Relaxed structures from a DFT study of interstitial Co at the 90° Shockley partial in Ge (Fd-3m)

They can include metastable forms and reference structures, such as a clean host or a free molecule. Learned potentials proposed many of the starting structures, and made any amorphous part.

The defect in the dipole's cell (CoGe576, charge +1, net moment 2 μB), relaxed in r2SCAN:
577
Lattice="19.6782 -19.7375 0.0104 21.9969 19.7375 -0.0297 0 0 16.0607" pbc="T T T"
Ge 20.504 -16.861 0.009
Ge 22.788 -16.023 0.006
Ge 18.057 -12.734 0.004
Ge 18.025 -10.267 0
Ge 20.379 -6.99 -0.002
Ge 29.575 -6.206 0.006
Ge 29.604 -3.763 0.013
Ge 22.809 -3.707 -0.007
Ge 3.841 -2.884 0.012
Ge 18.526 -0.431 0
Ge 1.142 0.411 0.016
Ge 21.154 2.864 -0.009
Ge 35.495 2.882 -0.01
Ge 14.36 3.015 0.007
Ge 30.612 3.588 0.023
Ge 23.502 3.694 -0.011
Ge 37.818 3.72 -0.019
Ge 16.663 3.759 -0.007
Ge 30.648 6.092 0
Ge 16.723 6.194 -0.004
Ge 23.612 6.155 -0.012
Ge 19.029 6.997 -0.011
Ge 25.953 6.967 -0.01
Ge 19.051 9.445 -0.008
Ge 25.987 9.436 -0.012
Ge 14.462 10.247 0.013
Ge 21.357 10.263 -0.019
Ge 28.318 10.256 -0.001
Ge 14.437 12.68 0.045
Ge 21.327 12.718 -0.024
Ge 28.296 12.734 -0.014
Ge 16.724 13.501 -0.017
Ge 23.63 13.548 -0.022
Ge 18.924 16.786 -0.027
Ge 31.918 -3.013 0.135
Ge 3.509 -0.421 0.071
Ge 7.954 0.447 0.064
Ge 13.928 0.637 0.265
Ge 32.39 -0.645 0.593
Ge 11.608 0.645 1.295
Ge 34.62 -0.639 1.79
Ge 11.045 2.997 1.832
Ge 12.202 -6.083 1.934
Ge 12.239 -3.579 1.866
Ge 28.801 -0.454 1.946
Ge 24.345 0.4 1.926
Ge 39.483 0.443 1.931
Ge 8.719 7.063 1.928
Ge 17.039 -16.84 2.008
Ge 19.346 -16.012 2.017
Ge 19.236 -13.553 2.01
Ge 26.127 -13.531 1.99
Ge 14.503 -12.785 2.009
Ge 21.542 -12.735 2.006
Ge 14.505 -10.29 2.002
Ge 21.506 -10.277 2.002
Ge 28.38 -10.253 1.972
Ge 16.845 -9.462 2.01
Ge 30.694 -9.501 1.992
Ge 9.839 -9.434 2.016
Ge 23.81 -9.444 2.003
Ge 30.685 -7.082 1.999
Ge 16.88 -6.983 2.013
Ge 23.837 -6.992 2.001
Ge 9.848 -6.925 2.003
Ge 19.226 -6.173 2.008
Ge 26.148 -6.175 1.993
Ge 5.043 -3.695 2.027
Ge 19.333 -3.706 2.011
Ge 26.239 -3.722 1.994
Ge 35.232 -3.013 2.017
Ge 21.682 -2.88 1.999
Ge 28.552 -2.917 2.03
Ge 7.362 -2.83 2.035
Ge 14.683 -2.819 1.978
Ge 21.972 -0.425 1.979
Co 37.072 -0.069 2.032
Ge 17.496 0.419 2.029
Ge 4.268 2.882 2.006
Ge 17.721 2.875 2.005
Ge 24.66 2.853 1.983
Ge 27.053 3.641 1.978
Ge 34.142 3.578 1.984
Ge 20.043 3.698 2
Ge 6.512 3.765 1.971
Ge 13.274 3.893 1.988
Ge 27.13 6.122 1.986
Ge 34.151 6.089 1.978
Ge 20.148 6.155 1.997
Ge 13.301 6.298 2.001
Ge 29.49 6.919 2.027
Ge 15.611 7.027 2.004
Ge 22.469 6.984 1.995
Ge 22.505 9.444 1.994
Ge 29.51 9.424 2.004
Ge 15.614 9.454 2.016
Ge 17.907 10.267 2
Ge 24.826 10.27 1.993
Ge 17.871 12.709 2
Ge 24.804 12.736 1.992
Ge 20.165 13.517 1.989
Ge 27.122 13.573 1.994
Ge 20.078 15.961 1.981
Ge 22.355 16.801 1.987
Ge 22.096 19.261 2.004
Ge 32.974 -6.289 2.09
Ge 15.181 -0.388 2.076
Ge 4.675 0.431 2.081
Ge 31.701 2.77 2.097
Ge 32.96 -3.864 2.153
Ge 7.09 -0.359 2.189
Ge 31.095 0.359 2.399
Ge 11.744 -0.36 3.599
Ge 35.572 0.43 3.832
Ge 11.136 -2.767 3.902
Ge 27.665 0.377 3.929
Ge 9.89 3.85 3.852
Ge 9.875 6.273 3.912
Ge 20.515 -16.854 4.024
Ge 22.796 -16.013 4.023
Ge 15.722 -13.585 4.01
Ge 22.694 -13.563 4.015
Ge 18.046 -12.754 4.016
Ge 24.981 -12.732 4.008
Ge 11.006 -10.295 4.02
Ge 18.022 -10.286 4.012
Ge 24.942 -10.289 4.005
Ge 20.346 -9.465 4.01
Ge 27.235 -9.471 3.988
Ge 13.336 -9.426 4.001
Ge 20.38 -7.003 4.009
Ge 27.237 -7.044 3.999
Ge 13.355 -6.922 3.977
Ge 29.547 -6.313 4.002
Ge 22.7 -6.172 4.007
Ge 8.687 -6.057 4.022
Ge 15.718 -6.132 4.018
Ge 29.574 -3.908 4.013
Ge 36.356 -3.78 4.042
Ge 15.794 -3.65 4.025
Ge 22.805 -3.715 4.002
Ge 8.676 -3.536 4.016
Ge 3.812 -2.895 4.026
Ge 18.189 -2.867 4.019
Ge 25.127 -2.891 3.997
Ge 38.294 -0.53 3.971
Ge 3.492 -0.431 4.035
Ge 25.352 -0.435 3.974
Ge 1.168 0.422 4.022
Ge 20.878 0.41 4.023
Ge 28.161 2.808 4.025
Ge 14.296 2.904 3.972
Ge 21.167 2.865 4.004
Ge 35.429 2.889 3.976
Ge 7.624 3.013 4.006
Ge 16.608 3.705 4.008
Ge 23.516 3.691 3.992
Ge 37.786 3.676 3.98
Ge 16.7 6.158 4.01
Ge 23.624 6.158 3.996
Ge 32.992 6.936 4.005
Ge 19.011 6.974 4.003
Ge 25.968 6.973 3.991
Ge 12.163 7.067 4.005
Ge 19.041 9.425 4.003
Ge 12.156 9.485 4.012
Ge 26.006 9.452 3.995
Ge 14.47 10.238 4.031
Ge 21.346 10.252 4.004
Ge 28.343 10.29 4.003
Ge 21.318 12.707 4.004
Ge 28.344 12.787 3.997
Ge 16.727 13.512 4.017
Ge 23.619 13.535 4.001
Ge 23.522 15.99 4.002
Ge 18.957 16.768 4.008
Ge 18.505 -0.415 4.076
Ge 14.039 0.442 4.054
Ge 30.604 3.574 4.138
Ge 30.643 6.08 4.07
Ge 14.454 12.661 4.065
Ge 31.803 -3.01 4.169
Ge 8.053 0.625 4.293
Ge 31.249 -0.657 4.701
Ge 10.362 0.636 5.334
Ge 28.926 -0.648 5.735
Ge 10.923 2.978 5.861
Ge 8.735 7.042 5.947
Ge 17.012 -16.849 6.02
Ge 19.322 -16.029 6.028
Ge 19.226 -13.568 6.026
Ge 26.126 -13.514 6.03
Ge 14.552 -12.74 6.02
Ge 21.532 -12.745 6.024
Ge 14.53 -10.261 6.004
Ge 21.495 -10.288 6.021
Ge 28.388 -10.263 5.99
Ge 23.8 -9.462 6.012
Ge 30.688 -9.467 6.027
Ge 9.837 -9.44 6.029
Ge 16.863 -9.448 6.017
Ge 16.895 -6.979 6.013
Ge 23.82 -7.014 6.015
Ge 30.683 -7.046 6.034
Ge 9.847 -6.936 6.026
Ge 19.237 -6.171 6.015
Ge 26.127 -6.21 6.007
Ge 12.196 -6.091 6.001
Ge 26.187 -3.773 6.009
Ge 5.025 -3.717 6.023
Ge 19.347 -3.71 6.014
Ge 12.226 -3.589 5.977
Ge 28.491 -3.026 5.994
Ge 21.694 -2.879 6.012
Ge 35.184 -2.939 6.022
Ge 7.324 -2.826 6.013
Ge 34.914 -0.473 5.977
Ge 21.988 -0.427 6.023
Ge 24.321 0.416 6.002
Ge 39.374 0.432 5.957
Ge 4.273 2.896 6.021
Ge 17.707 2.868 6.018
Ge 24.636 2.868 6.011
Ge 13.234 3.737 5.988
Ge 20.039 3.69 6.009
Ge 27.007 3.682 6.01
Ge 34.289 3.693 6.037
Ge 6.523 3.789 6.034
Ge 13.269 6.182 5.997
Ge 20.145 6.152 6.01
Ge 27.111 6.151 6.011
Ge 34.223 6.164 6.013
Ge 15.576 6.982 6.018
Ge 22.471 6.972 6.006
Ge 29.463 6.961 6.042
Ge 15.596 9.422 6.035
Ge 22.505 9.433 6.009
Ge 29.5 9.45 6.02
Ge 17.898 10.236 6.012
Ge 24.826 10.254 6.006
Ge 17.875 12.678 6.011
Ge 24.799 12.72 6.006
Ge 20.162 13.519 6.017
Ge 27.114 13.554 6.004
Ge 20.089 15.969 6.031
Ge 22.356 16.836 6.008
Ge 22.055 19.303 5.985
Ge 32.983 -6.273 6.077
Ge 32.96 -3.851 6.128
Ge 14.638 -2.818 6.059
Ge 6.811 -0.389 6.123
Ge 4.51 0.43 6.066
Ge 17.325 0.424 6.086
Ge 31.982 2.796 6.129
Ge 14.899 -0.35 6.194
Ge 32.623 0.383 6.419
Ge 10.232 -0.393 7.614
Ge 27.947 0.339 7.835
Ge 10.857 -2.804 7.908
Ge 25.522 -0.439 7.945
Ge 36.05 0.391 7.94
Ge 9.892 3.838 7.902
Ge 20.505 -16.859 8.038
Ge 22.787 -16.02 8.035
Ge 15.737 -13.56 8.033
Ge 22.697 -13.562 8.031
Ge 18.057 -12.737 8.036
Ge 24.977 -12.697 8.028
Ge 11.008 -10.288 8.04
Ge 18.025 -10.269 8.031
Ge 24.95 -10.255 8.024
Ge 13.347 -9.454 8.015
Ge 20.348 -9.452 8.029
Ge 27.253 -9.439 7.998
Ge 13.382 -6.966 7.991
Ge 20.379 -6.99 8.029
Ge 27.273 -6.999 8.014
Ge 15.737 -6.161 8.023
Ge 22.704 -6.168 8.024
Ge 29.58 -6.198 8.036
Ge 8.616 -6.144 8.031
Ge 29.615 -3.753 8.042
Ge 36.331 -3.807 8.009
Ge 8.534 -3.669 8.021
Ge 15.839 -3.692 8.024
Ge 22.809 -3.707 8.024
Ge 3.84 -2.883 8.046
Ge 18.212 -2.883 8.022
Ge 25.142 -2.883 8.014
Ge 18.526 -0.431 8.03
Ge 38.346 -0.449 7.98
Ge 20.86 0.412 8.01
Ge 28.205 2.807 7.975
Ge 35.523 2.829 8.026
Ge 7.675 2.914 8.017
Ge 21.154 2.864 8.022
Ge 14.36 3.015 8.037
Ge 23.501 3.693 8.019
Ge 37.825 3.711 8.02
Ge 16.663 3.759 8.023
Ge 30.649 6.087 8.032
Ge 16.723 6.195 8.026
Ge 23.612 6.154 8.019
Ge 9.867 6.259 7.956
Ge 32.992 6.947 8.016
Ge 12.166 7.031 7.999
Ge 19.029 6.998 8.019
Ge 25.952 6.967 8.021
Ge 19.051 9.445 8.024
Ge 25.987 9.436 8.02
Ge 12.161 9.452 8.006
Ge 14.461 10.247 8.043
Ge 21.358 10.262 8.019
Ge 28.318 10.256 8.03
Ge 21.328 12.716 8.023
Ge 28.296 12.734 8.018
Ge 16.725 13.496 8.009
Ge 23.628 13.553 8.014
Ge 23.537 16.014 8.017
Ge 18.904 16.82 8.01
Ge 3.501 -0.42 8.106
Ge 1.136 0.412 8.063
Ge 7.953 0.447 8.097
Ge 30.614 3.583 8.058
Ge 14.437 12.679 8.076
Ge 31.927 -2.992 8.169
Ge 13.929 0.638 8.296
Ge 32.485 -0.649 8.696
Ge 11.609 0.646 9.326
Ge 34.79 -0.637 9.755
Ge 12.239 -3.579 9.896
Ge 11.045 2.997 9.862
Ge 17.049 -16.856 10.042
Ge 19.342 -16.016 10.047
Ge 19.238 -13.558 10.04
Ge 26.126 -13.531 10.02
Ge 14.504 -12.792 10.038
Ge 21.541 -12.734 10.036
Ge 14.505 -10.295 10.031
Ge 21.507 -10.277 10.033
Ge 28.379 -10.254 10.002
Ge 16.844 -9.464 10.04
Ge 30.693 -9.501 10.022
Ge 9.838 -9.431 10.047
Ge 23.81 -9.443 10.033
Ge 30.686 -7.083 10.027
Ge 16.88 -6.985 10.043
Ge 23.838 -6.992 10.031
Ge 9.848 -6.923 10.034
Ge 19.225 -6.173 10.038
Ge 26.149 -6.174 10.023
Ge 12.203 -6.083 9.964
Ge 19.332 -3.706 10.041
Ge 26.241 -3.721 10.024
Ge 35.226 -3.025 10.033
Ge 21.682 -2.88 10.029
Ge 14.684 -2.819 10.008
Ge 28.804 -0.454 9.973
Ge 21.972 -0.426 10.01
Ge 24.345 0.399 9.956
Ge 39.377 0.418 10.004
Ge 4.265 2.883 10.037
Ge 17.721 2.875 10.036
Ge 24.658 2.852 10.014
Ge 34.167 3.534 10.02
Ge 27.051 3.64 10.008
Ge 20.042 3.699 10.031
Ge 6.51 3.765 10.002
Ge 13.274 3.893 10.018
Ge 27.129 6.121 10.016
Ge 34.159 6.057 10.013
Ge 20.147 6.156 10.028
Ge 13.301 6.298 10.031
Ge 15.611 7.028 10.034
Ge 22.469 6.981 10.026
Ge 8.718 7.062 9.958
Ge 22.506 9.441 10.027
Ge 29.51 9.424 10.034
Ge 15.614 9.454 10.045
Ge 17.907 10.271 10.031
Ge 24.825 10.271 10.024
Ge 17.87 12.714 10.031
Ge 24.803 12.738 10.024
Ge 20.158 13.543 10.023
Ge 27.121 13.575 10.026
Ge 20.061 15.995 10.017
Ge 22.337 16.839 10.017
Ge 22.022 19.301 10.03
Ge 32.974 -6.291 10.12
Ge 5.042 -3.693 10.059
Ge 28.554 -2.917 10.059
Ge 7.362 -2.828 10.067
Ge 15.182 -0.388 10.106
Ge 4.668 0.431 10.115
Ge 17.496 0.419 10.059
Ge 31.708 2.761 10.129
Ge 29.489 6.92 10.056
Ge 32.962 -3.868 10.176
Ge 7.084 -0.359 10.221
Ge 31.096 0.354 10.418
Ge 11.745 -0.359 11.629
Ge 11.137 -2.767 11.932
Ge 38.168 -0.45 11.941
Ge 35.761 0.354 11.86
Ge 9.889 3.85 11.882
Ge 9.875 6.273 11.942
Ge 15.728 -13.579 12.039
Ge 22.693 -13.563 12.045
Ge 18.05 -12.751 12.044
Ge 24.98 -12.732 12.038
Ge 11.007 -10.296 12.046
Ge 18.025 -10.284 12.042
Ge 24.942 -10.289 12.036
Ge 20.347 -9.463 12.04
Ge 27.235 -9.471 12.018
Ge 13.337 -9.427 12.029
Ge 20.381 -7.002 12.039
Ge 27.237 -7.044 12.029
Ge 13.356 -6.923 12.007
Ge 29.548 -6.314 12.031
Ge 22.701 -6.171 12.037
Ge 15.719 -6.132 12.048
Ge 29.576 -3.909 12.043
Ge 22.806 -3.714 12.032
Ge 8.677 -3.534 12.045
Ge 18.189 -2.868 12.05
Ge 25.128 -2.891 12.026
Ge 25.354 -0.434 12.004
Ge 1.143 0.42 12.043
Ge 27.669 0.376 11.956
Ge 35.484 2.828 11.999
Ge 14.296 2.904 12.002
Ge 21.167 2.864 12.034
Ge 7.623 3.013 12.036
Ge 16.608 3.706 12.039
Ge 23.516 3.689 12.022
Ge 37.805 3.689 12.004
Ge 16.7 6.159 12.041
Ge 23.625 6.155 12.026
Ge 32.994 6.934 12.026
Ge 19.01 6.976 12.034
Ge 25.968 6.973 12.021
Ge 12.162 7.066 12.035
Ge 19.039 9.428 12.034
Ge 12.155 9.484 12.041
Ge 26.006 9.452 12.024
Ge 21.345 10.255 12.032
Ge 28.343 10.291 12.033
Ge 21.314 12.711 12.027
Ge 28.344 12.788 12.026
Ge 16.722 13.513 12.048
Ge 23.614 13.544 12.028
Ge 23.512 16.002 12.021
Ge 18.907 16.837 12.021
Ge 20.514 -16.854 12.054
Ge 22.793 -16.013 12.054
Ge 8.687 -6.054 12.052
Ge 36.341 -3.781 12.066
Ge 15.794 -3.651 12.055
Ge 3.806 -2.893 12.055
Ge 3.473 -0.43 12.066
Ge 18.505 -0.415 12.107
Ge 14.039 0.442 12.085
Ge 20.877 0.41 12.053
Ge 28.16 2.808 12.054
Ge 30.643 6.082 12.097
Ge 14.469 10.236 12.061
Ge 14.452 12.657 12.094
Ge 31.807 -3.013 12.193
Ge 30.601 3.578 12.159
Ge 8.053 0.625 12.322
Ge 31.243 -0.66 12.71
Ge 10.363 0.636 13.363
Ge 28.927 -0.65 13.765
Ge 39.329 0.429 13.937
Ge 10.923 2.978 13.891
Ge 14.553 -12.736 14.045
Ge 14.53 -10.259 14.034
Ge 28.387 -10.264 14.021
Ge 23.799 -9.463 14.043
Ge 16.864 -9.447 14.046
Ge 16.896 -6.978 14.043
Ge 23.82 -7.015 14.045
Ge 19.238 -6.17 14.045
Ge 26.126 -6.21 14.036
Ge 12.197 -6.091 14.031
Ge 26.187 -3.774 14.038
Ge 5.025 -3.718 14.048
Ge 19.347 -3.709 14.044
Ge 12.226 -3.589 14.006
Ge 28.491 -3.028 14.023
Ge 21.694 -2.879 14.042
Ge 7.324 -2.826 14.041
Ge 34.895 -0.475 13.989
Ge 24.322 0.416 14.032
Ge 17.707 2.868 14.049
Ge 24.635 2.868 14.041
Ge 13.235 3.737 14.019
Ge 20.039 3.69 14.039
Ge 27.006 3.682 14.038
Ge 34.298 3.689 14.027
Ge 13.269 6.183 14.027
Ge 20.145 6.151 14.04
Ge 27.11 6.151 14.04
Ge 34.225 6.162 14.028
Ge 8.735 7.042 13.977
Ge 15.576 6.982 14.049
Ge 22.471 6.972 14.035
Ge 22.505 9.433 14.035
Ge 29.5 9.45 14.049
Ge 17.897 10.239 14.043
Ge 24.826 10.255 14.034
Ge 17.871 12.683 14.041
Ge 24.798 12.721 14.029
Ge 20.156 13.531 14.032
Ge 27.114 13.554 14.032
Ge 20.075 15.986 14.019
Ge 22.347 16.841 14.031
Ge 22.025 19.307 14.015
Ge 17.01 -16.847 14.053
Ge 19.322 -16.031 14.06
Ge 19.225 -13.569 14.056
Ge 26.125 -13.514 14.06
Ge 21.531 -12.746 14.054
Ge 21.495 -10.288 14.051
Ge 30.687 -9.468 14.057
Ge 9.837 -9.439 14.055
Ge 30.682 -7.048 14.064
Ge 9.847 -6.935 14.054
Ge 32.982 -6.278 14.106
Ge 35.181 -2.94 14.059
Ge 14.639 -2.817 14.089
Ge 21.988 -0.427 14.054
Ge 4.508 0.43 14.088
Ge 17.325 0.424 14.116
Ge 31.981 2.815 14.147
Ge 4.272 2.896 14.05
Ge 6.523 3.789 14.065
Ge 29.463 6.962 14.07
Ge 15.596 9.422 14.065
Ge 32.958 -3.855 14.154
Ge 6.81 -0.389 14.151
Ge 14.899 -0.35 14.224
Ge 32.611 0.403 14.411
Ge 10.232 -0.393 15.642
Ge 10.857 -2.805 15.938
Ge 27.949 0.339 15.866
Ge 9.892 3.838 15.933
Ge 13.347 -9.452 16.044
Ge 27.251 -9.442 16.029
Ge 13.382 -6.964 16.022
Ge 27.268 -7.003 16.045
Ge 36.332 -3.798 16.046
Ge 25.142 -2.883 16.044
Ge 38.394 -0.489 15.989
Ge 25.523 -0.439 15.975
Ge 20.86 0.412 16.04
Ge 35.985 0.445 15.972
Ge 28.204 2.808 16.003
Ge 7.676 2.914 16.047
Ge 9.868 6.259 15.986
Ge 12.167 7.032 16.029
Ge 32.991 6.952 16.032
Ge 12.162 9.452 16.037
Ge 23.54 16.007 16.031
Ge 15.735 -13.551 16.064
Ge 22.696 -13.565 16.061
Ge 24.976 -12.699 16.058
Ge 11.007 -10.284 16.064
Ge 24.949 -10.257 16.054
Ge 20.348 -9.452 16.059
Ge 15.737 -6.161 16.053
Ge 22.704 -6.168 16.054
Ge 8.617 -6.145 16.061
Ge 8.534 -3.67 16.05
Ge 15.839 -3.691 16.054
Ge 18.212 -2.883 16.053
